Calculated properties

A Ga atom (bonded to 4 O; to 5 O without the defect; 2.76 Å from the defect) at an O vacancy holding two H (charge +2; as one H on metal and a hydroxyl; the missing O was bonded to 1 In, 1 Ga and 1 Zn; nearest metals Zn at 1.9 Å, Ga at 1.9 Å, In at 2.3 Å, Ga at 3.3 Å and In at 3.7 Å) in amorphous oxide with a metal composition of In:Ga:Zn = 3:2:1 was studied in r2SCAN (remark: not checked against measurements; a learned potential made the glass; without the cell's charged background, about 0.2 eV higher per unit of positive charge; with the core hole its sign may differ), where its initial-state Ga 1s core-level shift (CLS) from the mean Ga binding energy in the defect-free film equals 0.18 eV and its defect-induced initial-state shift in the Ga 1s binding energy of the same atom equals 0.11 eV. A Ga atom (bonded to 4 O; 2.96 Å from the defect) at interstitial H (charge +1; as a hydroxyl; nearest metals Ga at 2.4 Å, Ga at 2.5 Å, Ga at 2.7 Å, Ga at 3.0 Å and Ga at 3.5 Å) in amorphous Ga2O3 was studied in r2SCAN (remark: not checked against measurements; a learned potential made the glass; includes a lasting rearrangement of the glass; without the cell's charged background, about 0.2 eV higher per unit of positive charge; with the core hole its sign may differ), where its initial-state Ga 1s core-level shift (CLS) from the mean Ga binding energy in the defect-free film equals 0.10 eV and its defect-induced initial-state shift in the Ga 1s binding energy of the same atom equals -0.10 eV. Within r2SCAN, a Ga atom (bonded to 4 O; 2.81 Å from the defect) at an O vacancy holding two H (charge 0; as two H on metals; the missing O was bonded to 2 Ga and 1 Zn; nearest metals Ga at 1.7 Å, Zn at 1.8 Å, Ga at 2.1 Å, Ga at 3.0 Å and Ga at 3.3 Å) in amorphous Ga-Zn mixed oxide with a molar Ga-to-Zn ratio of 2:1 (remark: not checked against measurements; a learned potential made the glass; with the core hole its sign may differ) is found to have an initial-state Ga 1s core-level shift (CLS) from the mean Ga binding energy in the defect-free film of 0.36 eV and a defect-induced initial-state shift in the Ga 1s binding energy of the same atom of -0.04 eV. Within r2SCAN, a Ga atom (bonded to 5 O; 3.67 Å from the defect) at interstitial H (charge -1; as H on metal; nearest metals In at 1.8 Å, In at 2.3 Å, In at 2.7 Å, In at 3.0 Å and Ga at 3.2 Å) in amorphous oxide with a metal composition of In:Ga:Zn = 3:1:1 (remark: not checked against measurements; a learned potential made the glass; usually not the lowest form at this charge; without the cell's charged background, about 0.2 eV higher per unit of positive charge; with the core hole its sign may differ) is found to have an initial-state Ga 1s core-level shift (CLS) from the mean Ga binding energy in the defect-free film of -0.21 eV and a defect-induced initial-state shift in the Ga 1s binding energy of the same atom of 0.01 eV. A Ga atom (bonded to 4 O; 3.30 Å from the defect) at an O vacancy (charge +2; the missing O was bonded to 3 Ga; nearest metals Ga at 1.8 Å, Ga at 2.4 Å, Ga at 2.6 Å, Ga at 2.9 Å and Ga at 3.3 Å) in amorphous Ga-Zn mixed oxide with a molar Ga-to-Zn ratio of 5:1 was studied in r2SCAN (remark: not checked against measurements; a learned potential made the glass; includes a lasting rearrangement of the glass; without the cell's charged background, about 0.2 eV higher per unit of positive charge; with the core hole its sign may differ), where its initial-state Ga 1s core-level shift (CLS) from the mean Ga binding energy in the defect-free film equals 0.39 eV and its defect-induced initial-state shift in the Ga 1s binding energy of the same atom equals 0.12 eV. Within r2SCAN, a Ga atom (bonded to 4 O; to 5 O without the defect; 3.18 Å from the defect) at an O vacancy holding one H (charge -1; as H on metal; the missing O was bonded to 1 In and 2 Ga; nearest metals In at 1.7 Å, Ga at 1.9 Å, Ga at 2.4 Å, In at 3.2 Å and Ga at 3.4 Å) in amorphous In-Ga mixed oxide with a molar In-to-Ga ratio of 2:1 (remark: not checked against measurements; a learned potential made the glass; it may ionize in a larger cell; metals trap two of the electrons, and in HSE06 such forms are almost never as stable as charge +1; without the cell's charged background, about 0.2 eV higher per unit of positive charge; with the core hole its sign may differ) is found to have an initial-state Ga 1s core-level shift (CLS) from the mean Ga binding energy in the defect-free film of -0.18 eV and a defect-induced initial-state shift in the Ga 1s binding energy of the same atom of 0.19 eV. A Ga atom (bonded to 4 O; to 5 O without the defect; 3.78 Å from the defect) at an O vacancy (charge +2; the missing O was bonded to 3 In and 1 Zn; nearest metals Zn at 2.4 Å, In at 2.4 Å, In at 2.5 Å, In at 2.7 Å and In at 2.9 Å) in amorphous In-Ga-Zn oxide (In:Ga:Zn = 1:3:6) was studied in r2SCAN (remark: not checked against measurements; a learned potential made the glass; includes a lasting rearrangement of the glass; without the cell's charged background, about 0.2 eV higher per unit of positive charge; with the core hole its sign may differ), where its initial-state Ga 1s core-level shift (CLS) from the mean Ga binding energy in the defect-free film equals -0.25 eV and its defect-induced initial-state shift in the Ga 1s binding energy of the same atom equals -0.12 eV. Within r2SCAN, a Ga atom (bonded to 5 O; 3.92 Å from the defect) at interstitial H (charge -1; as a hydroxyl; nearest metals Ga at 2.5 Å, Zn at 2.7 Å, In at 2.7 Å, Ga at 3.0 Å and In at 3.0 Å) in amorphous oxide with a metal composition of In:Ga:Zn = 1:4:1 (remark: not checked against measurements; a learned potential made the glass; it may ionize in a larger cell; metals trap two of the electrons, and in HSE06 such forms are almost never as stable as charge +1; includes a lasting rearrangement of the glass; without the cell's charged background, about 0.2 eV higher per unit of positive charge; with the core hole its sign may differ) is found to have an initial-state Ga 1s core-level shift (CLS) from the mean Ga binding energy in the defect-free film of 0.08 eV and a defect-induced initial-state shift in the Ga 1s binding energy of the same atom of -0.08 eV. A Ga atom (bonded to 4 O; 3.82 Å from the defect) at an O vacancy holding one H (charge -1; as H on metal; the missing O was bonded to 1 Ga and 2 Zn; nearest metals Zn at 1.6 Å, Ga at 1.6 Å, Zn at 2.6 Å, Zn at 2.7 Å and Zn at 3.4 Å) in amorphous In-Ga-Zn oxide (In:Ga:Zn = 2:1:1) was studied in r2SCAN (remark: not checked against measurements; a learned potential made the glass; it may ionize in a larger cell; metals trap two of the electrons, and in HSE06 such forms are almost never as stable as charge +1; without the cell's charged background, about 0.2 eV higher per unit of positive charge; with the core hole its sign may differ), where its initial-state Ga 1s core-level shift (CLS) from the mean Ga binding energy in the defect-free film equals -0.27 eV and its defect-induced initial-state shift in the Ga 1s binding energy of the same atom equals -0.11 eV. Within r2SCAN, a Ga atom (bonded to 5 O; 3.87 Å from the defect) at interstitial H (charge -1; as a hydroxyl; nearest metals Ga at 2.6 Å, Ga at 2.6 Å, Ga at 2.7 Å, Ga at 2.8 Å and Ga at 3.0 Å) in amorphous In-Ga mixed oxide with a molar In-to-Ga ratio of 1:5 (remark: not checked against measurements; a learned potential made the glass; metals trap two of the electrons, and in HSE06 such forms are almost never as stable as charge +1; includes a lasting rearrangement of the glass; without the cell's charged background, about 0.2 eV higher per unit of positive charge; with the core hole its sign may differ) is found to have an initial-state Ga 1s core-level shift (CLS) from the mean Ga binding energy in the defect-free film of -0.22 eV and a defect-induced initial-state shift in the Ga 1s binding energy of the same atom of 0.11 eV. A Ga atom (bonded to 4 O; 3.40 Å from the defect) (the higher in shift of 2 such) at an O vacancy (charge +2; the missing O was bonded to 1 In, 1 Ga and 1 Zn; nearest metals Ga at 1.9 Å, Zn at 2.1 Å, In at 3.0 Å, In at 3.1 Å and In at 3.4 Å) in amorphous oxide with a metal composition of In:Ga:Zn = 1:2:1 was studied in r2SCAN (remark: not checked against measurements; a learned potential made the glass; the structure isn't a minimum in HSE06; includes a lasting rearrangement of the glass; without the cell's charged background, about 0.2 eV higher per unit of positive charge; with the core hole its sign may differ), where its initial-state Ga 1s core-level shift (CLS) from the mean Ga binding energy in the defect-free film equals 0.53 eV and its defect-induced initial-state shift in the Ga 1s binding energy of the same atom equals 0.58 eV. Within r2SCAN, a Ga atom (neighbours O at 1.85, 1.85 and 1.89 Å; H at 1.65 Å; nearest metal In at 3.33 Å; 1.65 Å from the defect) at an O vacancy with one H 3.7 Å away (charge -1; as H on metal; the missing O was bonded to 2 In and 1 Ga; the metals nearest to the vacant site are In at 2.0 Å, In at 2.0 Å, In at 3.4 Å, In at 3.4 Å and In at 3.5 Å) in amorphous In-Ga oxide (In:Ga = 3:1) (remark: not checked against measurements; a learned potential made the glass; metals trap two of the electrons, and in HSE06 such forms are almost never as stable as charge +1; without the cell's charged background, about 0.2 eV higher per unit of positive charge; with the core hole its sign may differ) is found to have an initial-state Ga 1s core-level shift (CLS) from the mean Ga binding energy in the defect-free film of 0.18 eV and a defect-induced initial-state shift in the Ga 1s binding energy of the same atom of 0.12 eV. A Ga atom (bonded to 4 O; 3.66 Å from the defect) at an O vacancy holding two H (charge 0; as two H on metals; the missing O was bonded to 2 Ga and 2 Zn; nearest metals Zn at 1.9 Å, Ga at 2.0 Å, Ga at 2.1 Å, Zn at 2.4 Å and Zn at 3.4 Å) in amorphous oxide with a metal composition of In:Ga:Zn = 1:3:2 was studied in r2SCAN (remark: not checked against measurements; a learned potential made the glass; with the core hole its sign may differ), where its initial-state Ga 1s core-level shift (CLS) from the mean Ga binding energy in the defect-free film equals -0.03 eV and its defect-induced initial-state shift in the Ga 1s binding energy of the same atom equals 0.06 eV. A Ga atom (bonded to 4 O; to 5 O without the defect; 3.56 Å from the defect) at interstitial H (charge +1; as a hydroxyl; nearest metals Ga at 2.4 Å, Zn at 2.5 Å, Ga at 3.2 Å, Ga at 3.3 Å and In at 3.4 Å) in InGaZnO4 quenched into the amorphous state at 270 K ps⁻¹ was studied in r2SCAN (remark: not checked against measurements; a learned potential made the glass; without the cell's charged background, about 0.2 eV higher per unit of positive charge; with the core hole its sign may differ), where its initial-state Ga 1s core-level shift (CLS) from the mean Ga binding energy in the defect-free film equals -0.04 eV and its defect-induced initial-state shift in the Ga 1s binding energy of the same atom equals -0.10 eV. A Ga atom (bonded to 4 O; 3.94 Å from the defect) at an O vacancy holding one H (charge +1; as H on metal; the missing O was bonded to 1 Ga and 3 Zn; nearest metals Zn at 1.9 Å, Zn at 1.9 Å, Ga at 2.0 Å, Zn at 2.4 Å and Zn at 3.7 Å) in amorphous Ga-Zn mixed oxide with a molar Ga-to-Zn ratio of 1:1 was studied in r2SCAN (remark: not checked against measurements; a learned potential made the glass; without the cell's charged background, about 0.2 eV higher per unit of positive charge; with the core hole its sign may differ), where its initial-state Ga 1s core-level shift (CLS) from the mean Ga binding energy in the defect-free film equals -0.06 eV and its defect-induced initial-state shift in the Ga 1s binding energy of the same atom equals -0.03 eV. Within r2SCAN, a Ga atom (bonded to 4 O; 3.54 Å from the defect) at an O vacancy (charge +2; the missing O was bonded to 2 Ga and 1 Zn; nearest metals Ga at 2.0 Å, Zn at 2.1 Å, Zn at 2.7 Å, Ga at 3.2 Å and Ga at 3.2 Å) in amorphous In-Ga-Zn oxide (In:Ga:Zn = 2:3:1) (remark: not checked against measurements; a learned potential made the glass; includes a lasting rearrangement of the glass; without the cell's charged background, about 0.2 eV higher per unit of positive charge; with the core hole its sign may differ) is found to have an initial-state Ga 1s core-level shift (CLS) from the mean Ga binding energy in the defect-free film of 0.41 eV and a defect-induced initial-state shift in the Ga 1s binding energy of the same atom of -0.12 eV. A Ga atom (bonded to 5 O; 3.82 Å from the defect) at an O vacancy holding one H (charge -1; as H on metal; the missing O was bonded to 1 In and 2 Ga; nearest metals Ga at 1.6 Å, Ga at 1.6 Å, In at 2.3 Å, In at 3.4 Å and Ga at 3.6 Å) in amorphous In-Ga mixed oxide with a molar In-to-Ga ratio of 1:1 was studied in r2SCAN (remark: not checked against measurements; a learned potential made the glass; metals trap two of the electrons, and in HSE06 such forms are almost never as stable as charge +1; without the cell's charged background, about 0.2 eV higher per unit of positive charge; with the core hole its sign may differ), where its initial-state Ga 1s core-level shift (CLS) from the mean Ga binding energy in the defect-free film equals -0.27 eV and its defect-induced initial-state shift in the Ga 1s binding energy of the same atom equals -0.08 eV. A Ga atom (bonded to 4 O; 3.12 Å from the defect) at interstitial H (charge -1; as a hydroxyl; nearest metals Ga at 2.4 Å, In at 2.7 Å, Ga at 2.8 Å, Ga at 3.1 Å and Ga at 3.2 Å) in amorphous In-Ga mixed oxide with a molar In-to-Ga ratio of 1:2 was studied in r2SCAN (remark: not checked against measurements; a learned potential made the glass; metals trap two of the electrons, and in HSE06 such forms are almost never as stable as charge +1; includes a lasting rearrangement of the glass; without the cell's charged background, about 0.2 eV higher per unit of positive charge; with the core hole its sign may differ), where its initial-state Ga 1s core-level shift (CLS) from the mean Ga binding energy in the defect-free film equals -0.02 eV and its defect-induced initial-state shift in the Ga 1s binding energy of the same atom equals 0.33 eV. A Ga atom (neighbours O at 1.82, 1.86 and 1.90 Å; H at 1.55 Å; nearest metal Zn at 3.04 Å; 1.55 Å from the defect) at an O vacancy with one H 2.2 Å away (charge -1; as H on metal; the missing O was bonded to 1 Ga and 2 Zn; the metals nearest to the vacant site are In at 1.6 Å, In at 1.8 Å, Ga at 2.5 Å, Zn at 2.6 Å and Zn at 3.2 Å) in amorphous oxide with a metal composition of In:Ga:Zn = 2:1:3 was studied in r2SCAN (remark: not checked against measurements; a learned potential made the glass; the structure isn't a minimum in HSE06; metals trap two of the electrons, and in HSE06 such forms are almost never as stable as charge +1; includes a lasting rearrangement of the glass; without the cell's charged background, about 0.2 eV higher per unit of positive charge; with the core hole its sign may differ), where its initial-state Ga 1s core-level shift (CLS) from the mean Ga binding energy in the defect-free film equals 0.04 eV and its defect-induced initial-state shift in the Ga 1s binding energy of the same atom equals 0.20 eV.